1. (2,4-dimethylpentadienyl)(ethylcyclopentadienyl)ruthenium adsorbed on α-cristobalite SiO2(101) with 4.9 single silanols per nm², intact molecule, surface coverage 0.61 nm^-2: r²SCAN+rVV10 shortest nonbonded distance from Ru of the adsorbed species to H of the substrate surface 2.50 angstrom, largest Δd(Ru-C) on adsorption 0.057 angstrom, largest change in d(C–C) from the free to the adsorbed molecule 0.011 angstrom
2. H loss from adsorbed CHCHCHCC to give CCHCHCC* and H* on β-Mo2N(001) with Mo/N termination: rev-vdW-DF2 (remark: this method missed its lab check) activation energy from the adsorbed reactant 0.97 eV
3. RhAl [Pm-3m], free-standing 0.77 nm thick (111) film, 9 atomic layers, both faces Al-terminated: PBEsol on rescaled r²SCAN geometries (remark: this method missed its lab check on elements' work functions) electron work function 4.58 eV
4. WO(OH)* → WO2* + H* on W(110): RPBE//rev-vdW-DF2 activation energy from the adsorbed reactant 0.70 eV
5. glassy InGaZnO4, O atom (bonded to 3 In; 2.83 Å from the defect) at an O vacancy (charge 0; the missing O was bonded to 2 In and 1 Ga; nearest metals Ga at 1.7 Å, In at 1.9 Å, In at 2.7 Å, In at 3.5 Å and In at 3.6 Å): LAK on r²SCAN geometries (remark: such values missed their lab check; a learned potential made the glass) oxygen-17 quadrupolar coupling C_Q 4.78 MHz
6. wurtzite ZnS doped with 25% Cd on the cation sites, 0 GPa, Zn36Cd12S48 quasirandom supercell, single configuration: HSE06 (remark: this method missed its lab check) calculated band gap Eg (counting any defect levels) 3.0 eV
7. gas-phase reaction InH2Et → InH + C2H6: CCSD(T)//PBE0-D3(BJ) (remark: not checked against measurements) enthalpy change of the reaction at 298 K -39.3 kJ/mol
8. single interstitial Ir atom in a-HfSiO4, q = +3, EF = Eg/2 above the VBM, average of the lowest-energy sites of all cells: PBEsol on r²SCAN geometries (remark: not checked against measurements; a learned potential made the glass) solution energy referenced to bulk Ir 5.58 eV, incorporation energy relative to an isolated Ir atom -2.80 eV
9. the second intermediate in the aqueous cleavage of the Ge-O bond of Ge(OH)F2-OGe(OH)3 (a cluster model of GeO2) by water, 3 further explicit waters, in pure water, associative path; at this point: adduct: ωB97M-V/SMD//B3LYP-D4 WBI of the Ge–O bond to the leaving group 0.63, partial charge on the central Ge from IAO population analysis 1.78 e, charge of the departing O atom in the intrinsic atomic orbital basis -0.96 e
10. Si-terminated NiSi2(111): SiH3OC(CH3)(CHC(CH3)(O))* -> SiH2OC(CH3)(CHC(CH3)(O))* + H*: harmonic transition-state theory on r²SCAN+rVV10//rev-vdW-DF2 (remark: the same calculation in rev-vdW-DF2 missed its lab check on barriers; a lower, chelated state may have been missed) log10 of the forward rate coefficient in s⁻¹ at 200 °C 4.8, log10 of the forward rate coefficient in s⁻¹ at 300 °C 6.1, log10 of the forward rate coefficient in s⁻¹ at 400 °C 7.0
11. two-atom system of uncharged Te and Tl in free space, lowest potential curve found, separated-atom asymptote set to zero: scalar-relativistic r²SCAN (remark: not checked against measurements) energy relative to the separated atoms at R = 0.9 Å 574.3 eV, energy relative to the separated atoms at R = 1 Å 364.4 eV, energy relative to the separated atoms at R = 1.1 Å 232.4 eV
12. 4H-SiC, pair made of F at an interstitial site and the Si vacancy (F_i–V_Si), 4H polytype, charge -1, spin 1, on the hexagonal site of Si, about Cs symmetry, nucleus: Si with 4 C at 1.81 to 1.91 Å, 1.81 Å from the atom with the most spin, mean of 2 alike: HSE06 (remark: the isotropic part lacks core polarization) ²⁹Si principal hyperfine coupling constant (smallest in magnitude) 11.8 MHz, intermediate-magnitude principal value of the ²⁹Si hyperfine tensor 12.4 MHz, ²⁹Si principal hyperfine coupling constant of largest magnitude 12.8 MHz
13. gaseous Ga(NHMe)3, name: tris(methylamido)gallium: r²SCAN-D4//ωB97X-D3(BJ) (remark: this method's mean absolute error is over its lab check's limit) VIE 7.46 eV
14. two-atom system of uncharged Ba and Ta in free space, interaction energy as a fraction of the bare internuclear repulsion, lowest state identified: scalar-relativistic r²SCAN (remark: not checked against measurements) screening function φ(0.4 Å) 0.0584, screening function φ(0.45 Å) 0.0454, screening function φ(0.5 Å) 0.0361, screening function φ(0.6 Å) 0.0237, screening function φ(0.7 Å) 0.0158, screening function φ(0.8 Å) 0.0107
15. macedonite (TiPbO3), Mg dopant on a Ti site (MgTi): r²SCAN with HSE06 band edges (remark: a further charge may be stable) highest stable charge q 0.00 e, minimum stable charge q_min -2 e
16. a single Co adatom on bare GaAs(110): transition-state theory on HSE06//r²SCAN+rVV10 with r²SCAN+rVV10's prefactor (remark: the same calculation in r2SCAN+rVV10 missed its lab check on barriers; it lies within the top layers, so is no ordinary adatom; assumes that the spin changes freely along the path) adatom hop rate per path along the second-easiest diffusion direction at 25 °C 0.37 s⁻¹, adatom hop rate per path along the second-easiest diffusion direction at 100 °C 160 s⁻¹, adatom hop rate per path along the second-easiest diffusion direction at 250 °C 150000 s⁻¹, adatom hop rate per path along the second-easiest diffusion direction at 400 °C 7e+06 s⁻¹
17. gaseous In(O2CH)3, name: tris(formato)indium: PBE0-D3(BJ)//ωB97X-D3(BJ) (remark: not checked against measurements) VIE 10.84 eV, adiabatic IP (cation undergoes rearrangement) 10.14 eV, adiabatic electron affinity 1.37 eV, VDE (anion) 3.30 eV
18. Zn-substituted hexagonal MoSi2(10-11) (one Mo site, 1.2 Å below the Si-terminated surface), Zn does not stay on-site when relaxed: rev-vdW-DF2 Zn height above the topmost atoms of the clean surface -0.09 angstrom, Zn offset from the lattice site 1.26 angstrom, shortest Zn–Si distance 2.50 angstrom, shortest Zn–Mo distance 3.01 angstrom, net charge on zinc (Bader partitioning) 0.21 e, max. host atom displacement 0.21 angstrom
19. amorphous 4:2:3 indium-gallium-zinc oxide, O atom (bonded to 1 In and 2 Ga; 2.95 Å from the defect) at interstitial H (charge +1; as a hydroxyl; nearest metals Ga at 2.5 Å, In at 2.5 Å, In at 2.6 Å, Ga at 2.7 Å and In at 2.8 Å): r²SCAN (remark: such values missed their lab check; a learned potential made the glass) oxygen-17 quadrupolar coupling C_Q 5.60 MHz, electric-field-gradient (EFG) asymmetry η 0.25
20. amorphous 2:1:2 indium-gallium-zinc oxide, In atom (bonded to 7 O; 3.54 Å from the defect) at interstitial H (charge -1; as H on metal; nearest metals Ga at 1.7 Å, In at 1.9 Å, In at 3.0 Å, Ga at 3.0 Å and In at 3.2 Å): r²SCAN (remark: such values missed their lab check, which had only other elements; a learned potential made the glass; usually not the lowest form at this charge) ¹¹⁵In nuclear quadrupole coupling constant (C_Q) -140 MHz, electric-field-gradient (EFG) asymmetry η 0.81
21. Cu2O(100) slab with 5.6 bridge-bonded OH per nm² (native Cu oxide model), reaction CoCp2 → Co(C5H5)* + C5H5* (CoCp2 = bis(cyclopentadienyl)cobalt), slab cell with a surface area of 1.43 nm²: optB88-vdW//r²SCAN+rVV10 (remark: not checked against measurements) adsorbed-product state energy with respect to the isolated reactants 0.79 eV
22. amorphous Ga-Zn-O (Ga:Zn = 5:1) containing one interstitial O2 molecule, at the edge of a void, where it stays an S = 1 O2 molecule at net charge 0, neither O attached to a metal, electron chemical potential at the CBM, O2 gas reservoir: HISS (remark: a learned potential made the glass; not checked against measurements, and a related check on crystals missed; without dispersion; one site in one model) E_f (q = 0) 0.96 eV, E_f (q = -1) -0.49 eV, E_f (q = -2) -1.45 eV
23. gaseous Mo(PF3), name: (trifluorophosphine)molybdenum: CCSD(T)//ωB97X-D3(BJ) (remark: not checked against measurements; a ground state's spin is unsure) VIE 6.83 eV, adiabatic ionisation potential (AIP) 6.14 eV, vertical electron affinity (VEA) 1.05 eV, adiabatic electron affinity 1.12 eV, VDE (anion) 1.22 eV
24. gas-phase dissociation SnCl2(OiPr)⁻ → SnCl(OiPr) + Cl⁻: ωB97M-V//ωB97X-D3(BJ) (remark: not checked against measurements) dissociation energy (T = 0 K) 2.08 eV